DFT results

Crystal  Space group  Method  Reflection dip wavelength λ_dip [nm]  R at the reflectance dip [%]
In3Lu5  #193  r2SCAN meta-GGA  670  55
CuNiO2  P63/mmc  r2SCAN+U  480  7
La2Pt3Sn  P63/mmc  r2SCAN meta-GGA  550  45
As2La6Se3Te  #12  r2SCAN+rVV10  690  8
AuC2Nb4S  #187  r2SCAN meta-GGA  470  47
Er6Zn23  Fm-3m  r2SCAN meta-GGA  480  56
InPr2Pt2  #127  r2SCAN meta-GGA  540  46
NbZn7  #225  r2SCAN meta-GGA  570  44
CsCl-type AuSc  -  r2SCAN meta-GGA  510  23
LaMg6Si2  #123  r2SCAN meta-GGA  690  64
PtIrTe3  R-3m  r2SCAN+rVV10  700  49
Nd2Zn5Pb  Cmcm  r2SCAN meta-GGA  600  49
ThRuAsN  P4/nmm  r2SCAN meta-GGA  480  36
HfRhY  #62  r2SCAN meta-GGA  500  41
TmPdIn  P-62m  r2SCAN meta-GGA  550  45
In3Ni  #63  r2SCAN meta-GGA  480  65
RuWZn  #129  r2SCAN meta-GGA  600  54
In4NiRuSr2  #38  r2SCAN meta-GGA  500  43
B2Mg2Pd5Zn  #127  r2SCAN meta-GGA  550  51
La2Pd3PtSn4  #115  r2SCAN meta-GGA  460  32
FeSb2Ti6  #189  r2SCAN meta-GGA  510  47
HfPt8  #139  r2SCAN meta-GGA  440  52
Mn5Co3  Cmmm  r2SCAN meta-GGA  540  51
Ca3Ga4Al7  C2/m  r2SCAN meta-GGA  660  61
FeNi3Se4  #215  r2SCAN meta-GGA  570  33
CuPt2Si2Sr  #164  r2SCAN meta-GGA  420  33
HfRhCuGa  F-43m  r2SCAN meta-GGA  550  34
Au2CNNb4  #164  r2SCAN meta-GGA  520  53
Cu2HgSnTe2Se2  Fmm2  r2SCAN+rVV10  460  31
AsBi2SbY4  #10  r2SCAN+rVV10  500  36
AuCLa2Ni  #123  r2SCAN meta-GGA  690  49
Al2Au3PdZr2  #156  r2SCAN meta-GGA  720  43